{"compound": "rhombohedral Na₅Ge₂", "space_group": "R3̄m", "method": "HSE06 hybrid DFT", "elastic stiffness coefficient c33 [GPa]": 55.58, "elastic stiffness coefficient c44 [GPa]": 5.99, "νH": 0.284, "aggregate compressional wave velocity VP [km/s]": 3.636, "vt (polycrystal) [km/s]": 1.997, "θD from elastic constants [K]": 230.4}
{"compound": "WFe5", "space_group": "P-62m", "method": "r2SCAN meta-GGA", "elastic stiffness coefficient c33 [GPa]": 606.9, "elastic stiffness coefficient c44 [GPa]": 160.4, "νH": 0.282, "aggregate compressional wave velocity VP [km/s]": 6.716, "vt (polycrystal) [km/s]": 3.699, "θD from elastic constants [K]": 553.2}
{"compound": "trigonal MgYAlSn₂", "space_group": "P3m1", "method": "DFT (PBEsol)", "elastic stiffness coefficient c33 [GPa]": 89.52, "elastic stiffness coefficient c44 [GPa]": 32.08, "νH": 0.283, "aggregate compressional wave velocity VP [km/s]": 4.415, "vt (polycrystal) [km/s]": 2.427, "θD from elastic constants [K]": 273.6}
{"compound": "hexagonal Zr₆PtSi₂", "space_group": "P6̄2m", "method": "DFT (PBEsol)", "elastic stiffness coefficient c33 [GPa]": 177.6, "elastic stiffness coefficient c44 [GPa]": 72.00, "νH": 0.304, "aggregate compressional wave velocity VP [km/s]": 5.356, "vt (polycrystal) [km/s]": 2.844, "θD from elastic constants [K]": 351.9}